Simulation summary

Ta(N(CH3)2)4 adsorbed on N-terminated ε-TaN(10-11) was studied in RPBE//rev-vdW-DF2 (remark: the same calculation in rev-vdW-DF2 missed its lab check), where its formation energy (reference phases: Ta(s), CH$_4$(g), NH$_3$(g), H$_2$(g)) equals 8.11 eV.
CH$_3$NC* → CH$_3$N* + C* on Al-terminated RuAl(100) was studied in rev-vdW-DF2 (remark: not checked against measurements), where its Δ$_r$E for separately adsorbed species equals 0.48 eV.
The C-O pair (interstitial C and O off-centre on a vacant Ir site) in Ir (space group Fm-3m) (108-site supercell, 4.39 Å apart, sharing no host neighbours, C beside 6 Ir, O beside 3 Ir) was studied in PBEsol on rescaled r2SCAN geometries (remark: not checked against measurements; may include binding to the vacancy beside O; the interaction reaches far, so further shells and periodic images may matter), where its E$_{bind}$ (> 0 attractive, < 0 repulsive) equals 0.367 eV.
wz-GaN:Zn,Mo with 12.5% Zn and 4.17% Mo as percentages of all cation sites (zero stress, one Ga$_{40}$Zn$_6$Mo$_2$N$_{48}$ special quasirandom structure (SQS)) was studied in r2SCAN+rVV10, where its mean basal-plane Born effective charge of Ga (⊥ c) equals 2.71 e, its average Born effective charge of Ga, ∥ c equals 2.83 e, its mean basal-plane Born effective charge of Zn (⊥ c) equals 1.94 e, its average Born effective charge of Zn, ∥ c equals 2.11 e, its mean basal-plane Born effective charge of Mo (⊥ c) equals 3.33 e and its average Born effective charge of Mo, ∥ c equals 4.33 e.
Within r2SCAN + one-dimensional multiphonon theory with HSE06 coupling, the N interstitial in monoclinic hafnia (space group P2$_1$/c) (net spin moment: 0 μB for charge -1, 1 μB for charge -2) (remark: one charge is never the lowest (negative U); one vibration describes it poorly; the host also self-traps holes; other routes probably dominate; such values missed their lab check badly, and real capture can be far faster) is found to have a hole-capture cross section of the -2 charge state at room temperature, direct multiphonon process of 1.7e-20 cm².
Within CCSD(T) with measured sublimation enthalpies and rev-vdW-DF2's formation energy of the solid, the reaction Pt(MeCp)(CH3)3(g) + SiH4(g) → PtSi(s) + cyclo[C(CH2)CHCHCHCH](g) + 3/2 C2H4(g) + 4 H2(g) is found to have a Δ$_r$H(298 K) of -0.49 eV.
Within harmonic transition-state theory on RPBE//rev-vdW-DF2, the reaction RhCp(CO)* → Rh(Cp)* + CO* on Rh(211) is found to have a log10(k$_1$/s⁻¹), forward step, T = 200 °C of 9.6, a log10(k$_1$/s⁻¹), forward step, T = 300 °C of 10.2, a log10(k$_1$/s⁻¹), forward step, T = 400 °C of 10.6 and a log10 of the reverse rate constant in s⁻¹ at 300 °C, per site at unit coverages of 7.7.
(2,4-dimethylpentadienyl)(ethylcyclopentadienyl)ruthenium adsorbed on a full inhibitor layer of bis(dimethylamino)dimethylsilane (bound by SiMe2(NMe2)2 → SiC6H17N2* + ½ H2; 1.9 per nm²) on bare Ru(0001) surface (slab cell with a surface area of 1.57 nm²) was studied in transition-state theory on optB88-vdW//r2SCAN+rVV10 (remark: not checked against measurements; with estimated vibrations), where its Arrhenius parameter E$_a$ of molecular desorption at 250 °C equals 0.84 eV, its 150 °C rate constant for desorption as the intact molecule, as log10(k/s⁻¹) equals 8.9, its 250 °C rate constant for desorption as the intact molecule, as log10(k/s⁻¹) equals 10.8 and its 350 °C rate constant for desorption as the intact molecule, as log10(k/s⁻¹) equals 12.1.
the transition state in the aqueous oxidation of the Ge-H bond of GeH(GeH3)2-H (a cluster model of germanium) by H2O2 (6 further explicit waters, etchant at 1 mol/L, one-step oxidation; at this point: Ge-O forms, H-O forms, Ge-H breaks, O-O breaks and H transfer) was studied in ωB97M-V/SMD//B3LYP-D4 (remark: probably too high, as this functional overestimates saddles with a long O-O bond), where its Wiberg bond order between the central Ge and the leaving H equals 0.61, its IAO net charge q(Ge) of the central atom equals 0.19 e, its IAO partial charge of the leaving hydrogen atom equals 0.05 e and its Wiberg bond index (WBI) for the incipient Ge–O bond equals 0.13.
The removal of one surface atom as CH4(g) on initially bare diamond(100), with symmetric dimers (2×1), after adsorbing 7.9 H per nm² (1.01 nm² cell) was studied in HSE06//r2SCAN+rVV10 (remark: not checked against measurements; an upper bound; r2SCAN+rVV10's magnetism here may be an artefact), where its E$_{removal}$ (easiest site found, any ligands from the surface) equals 9.90 eV.
Within rev-vdW-DF2, adsorbed F atoms on the Ru/Si-terminated RuSi(110) facet, CsCl prototype (lateral cell area: 0.97 nm²) (remark: the surface itself rearranges) is found to have a work function of the adsorbate-covered surface at 12.3 per nm² of 6.95 eV and an average net Bader charge on each adsorbate at 12.3 nm^-2 of -0.83 e.
the gas-phase dissociative electron attachment e⁻ + n-C6H14 → CH3CH2CH2CH2CH2 + CH3⁻ (parent molecule: hexane) was studied in PBE0-D3(BJ)//ωB97X-D3(BJ) (remark: not checked against measurements), where its 0 K thermochemical threshold energy equals 3.76 eV.
Within ωB97X-D3(BJ), gaseous CoH(OH)(CO)2(NO) (remark: spin-contaminated) is found to have a total dipole moment of 2.45 D.
Within r2SCAN+rVV10//rev-vdW-DF2, SiH$_3$SiH$_2$ on Cl-covered, Si-terminated TiSi$_2$(111) (C54 phase, Cl coverage 10.3 nm⁻²) (lateral cell area: 1.36 nm²) (remark: the same calculation in rev-vdW-DF2 missed its lab check on clean surfaces; the surface itself rearranges; the layer rearranges into a higher form than its reference, and a lower one may exist; the layer has a lower arrangement that the search missed; may include a further rebuilding of the surface) is found to have an energy of formation from SiH$_4$(g) and H$_2$(g) of -0.21 eV and an adsorption energy relative to that on the clean surface (positive = destabilized) of 0.32 eV.
W_Ta in a-Ta$_2$N (mean value over the sites sampled) was studied in r²SCAN (remark: a learned potential made the glass), where its QTAIM charge of W equals 0.64 e, its Bader atomic volume of W equals 16.1 Å³, its W magnetic moment equals 0.0 μB and its first-neighbour distance of the W atom equals 2.06 angstrom.
Within transition-state theory on r2SCAN+rVV10, Mo(CO)6 adsorbed on a full inhibitor layer of methanesulfonic acid (bound by MeSO3H + NH2* → CH3SO3* + NH3; 3.4 per nm²), less one molecule per cell, on amorphous Si3N4 with 4.3 NH2 and 4.3 NH per nm² (1.16 nm² cell, gas at 10 Pa) (remark: not checked against measurements; one patch of a glass that a learned potential made; the slab has a lower form; with estimated vibrations) is found to have a log10 θ$_{eq}$ of the intact molecule at 250 °C, neglecting reactions of -6.7.
the gas-phase reaction LaF2 → LaF + F was studied in PBE0-D3(BJ), where its r(La-F), leaving ligand, reactant geometry equals 2.058 angstrom, its total Wiberg-Mayer bond order to the dissociating ligand equals 0.97, its relaxed force constant (1/compliance constant) of the scissile bond equals 284 N/m, its QTAIM charge of the leaving ligand in the reactant equals -0.75 e and its ΔE$_{elec}$ for dissociation into unrelaxed fragments equals 645 kJ mol⁻¹.
A surface Ge atom (bonded to O and 3 Ge; 1.7 Å below the surface's top heavy atom; one of 4 alike) of Ge(100)-(2×1) with every dimer capped by one OH and one H, the OH groups aligned on one side of the row was studied in PBEsol ΔSCF on r2SCAN+rVV10 geometries (remark: a 3p hole stands in for the 3d one), where its Ge 3d5/2 core-electron binding energy (CEBE) relative to vacuum after calibration to a single measured line equals 34.34 eV and its Ge 3d5/2 binding energy shift relative to the substrate peak equals 0.47 eV.
the gas-phase ion-pair formation e⁻ + AlCl2(OSiMe3) → AlCl(OSiMe3)⁺ (rearranged) + Cl⁻ + e⁻ was studied in PBE0-D3(BJ)//ωB97X-D3(BJ) (remark: not checked against measurements), where its 0 K thermochemical threshold energy equals 8.12 eV.
Within HSE06 on r2SCAN geometries, a Ga atom (bonded to 4 O; 2.39 Å from the defect) at interstitial H (charge -1; as a hydroxyl; nearest metals Ga at 2.4 Å, Zn at 2.5 Å, Zn at 2.5 Å, Zn at 2.6 Å and Zn at 3.0 Å) in amorphous GaZnO_x (Ga/Zn = 1/5) (remark: such values missed their lab check; a learned potential made the glass; it may ionize in a larger cell; metals trap two of the electrons, and in HSE06 such forms are almost never as stable as charge +1; includes a lasting rearrangement of the glass) is found to have a ⁷¹Ga quadrupolar coupling constant C_Q of -20.2 MHz.
Within PBE0-D3(BJ)//ωB97X-D3(BJ), the gas-phase oxidative addition Ru(acac)2(CO) + NH3 → RuH(acac)2(NH2)(CO) (acac: acetylacetonate) (remark: the same calculation in ωB97M-V missed its lab check on transition metals' reaction enthalpies; a species has a lower, rearranged form; the path may end in a higher isomer of the product) is found to have a heat of reaction ΔH at 298 K of 117.4 kJ mol⁻¹.
the reaction AlH2Cl* → AlH2* + Cl* on Al-terminated Al3Ta(110) was studied in rev-vdW-DF2 (remark: this method missed its lab check; the top lies below the separated reactants or products), where its E$_a$ from the adsorbed reactant equals 0.53 eV and its apparent activation energy relative to the gas-phase reactant equals -1.58 eV.
Within r2SCAN+rVV10//rev-vdW-DF2, the reaction Co(CO)3* → Co(CO)2* + CO* on Co/Si-terminated CoSi2(110) (remark: the same calculation in rev-vdW-DF2 missed its lab check) is found to have an E$_a$ from the adsorbed reactant of 0.44 eV.
Within scalar-relativistic CCSD(T), a neutral V atom interacting with a neutral Pd atom in vacuum (ΔE = E$_{pair}$ − ΣE_atom, lowest electronic state identified) (remark: not checked against measurements) is found to have an energy relative to the separated atoms at R = 0.3 Å of 7057.5 eV, an energy relative to the separated atoms at R = 0.35 Å of 4732.5 eV, an energy relative to the separated atoms at R = 0.4 Å of 3306.5 eV, an energy relative to the separated atoms at R = 0.45 Å of 2377.2 eV, an energy relative to the separated atoms at R = 0.5 Å of 1753.5 eV and an energy relative to the separated atoms at R = 0.6 Å of 989.7 eV.
Within r²SCAN, an O atom (bonded to 3 In and 1 Ga; 2.55 Å from the defect) at interstitial H (charge -1; as H on metal; nearest metals In at 1.9 Å, Zn at 2.1 Å, Ga at 2.1 Å, Zn at 2.3 Å and In at 3.1 Å) in amorphous InGaZnO$_4$ (remark: not checked against measurements; a learned potential made the glass; usually not the lowest form at this charge; without the cell's charged background, about 0.2 eV higher per unit of positive charge; with the core hole its sign may differ) is found to have an initial-state contribution to the O 1s binding energy shift from the average over O atoms in the defect-free film of -0.16 eV and an initial-state O 1s core-level shift (CLS) from the same atom's binding energy in the pristine structure of -0.23 eV.
A Cl atom (bonded to Si; one of 5 alike) of intact adsorbed Si2Cl6 on bare NiSi(010), in the setting Pnma, whose b is the shortest axis (coverage 0.89 per nm²) was studied in RPBE ΔSCF on r2SCAN+rVV10 geometries (remark: not checked against measurements; the thin slab distorts; the surface is metastable, as it has a lower form; at best metastable, as a reacted form is lower; a charge-transfer final state, so the main line may lie higher), where its Cl 2p3/2 CLS vs. Si-bonded Cl in gas-phase Si$_2$Cl$_6$ (WF of the adsorbate-free surface added) equals -1.17 eV.
a single Ca atom on freestanding graphene containing a 21.8° tilt grain boundary composed of 5-7 rings was studied in rev-vdW-DF2 on r2SCAN+rVV10 geometries (remark: the same calculation in r2SCAN+rVV10 missed its lab check), where its binding energy at the most stable site, relative to the free atom (positive = bound) equals 1.69 eV, its penetration transition-state energy vs. free atom equals 7.62 eV, its energy at the most stable site relative to an adatom on the pristine sheet equals -0.77 eV and its energy at the top of the pass-through path measured from the adatom state on the pristine monolayer equals 8.54 eV.
Within HISS, interstitial H in amorphous In-Ga-Zn oxide (In:Ga:Zn = 3:2:1) (mean over samples) (remark: a learned potential made the glass; not checked against measurements) is found to have a (+1/-1) transition level below the conduction band minimum (most stable site for each charge state, hydride only for charge -1) of -0.61 eV.
Within r2SCAN+rVV10, one He atom in a-TiO$_2$ (guest at the saddle point in one glass model's migration bottleneck, inside a ring with 4 Ti and 4 O members, centred 1.87 Å from the nearest atom before gas insertion, tightest contact He to O 2.00 Å) (remark: a learned potential made the glass) is found to have a highest harmonic frequency of the guest (host atoms fixed) of 790 cm-1 and an ω$_{harm}$ of the guest (2nd highest mode, fixed host) of 710 cm-1.
the gas-phase reaction GaH2(NiPr2) → GaH + HNiPr2 was studied in CCSD(T)//PBE0-D3(BJ) (remark: not checked against measurements), where its ΔH‡ (298 K), one step equals 232.7 kJ mol⁻¹.
Within r²SCAN, an O atom (bonded to 2 In and 1 Ga at 1.82 to 2.18 Å) in amorphous In-Ga-Zn-O (In:Ga:Zn = 3:1:2) (pristine, quenched model 5) (remark: such values missed their lab check; a learned potential made the glass) is found to have a C_Q(¹⁷O) of 5.19 MHz and a quadrupole asymmetry parameter η of 0.56.
Within r²SCAN, Sb substituting for Si at the Σ5 (310)[001] symmetric tilt grain boundary in fluorite NiSi2 (one solute atom per 0.92 nm²) (remark: not checked against measurements; the fracture surfaces are metastable; the cut leaves faces that lie above the crystal's plain ones) is found to have a Rice-Wang embrittlement energy per solute atom, signed negative for embrittlers and positive for cohesion enhancers, solute at its lowest-energy site on either fracture surface of -1.81 eV, a change in work of separation per unit area (solute at its most stable site on either fracture surface) of -0.32 J/m² and a segregation energy at the free surface for the solute in its preferred site on either fracture surface, zero at a substitutional site in bulk NiSi$_2$ (negative = segregates) of -3.07 eV.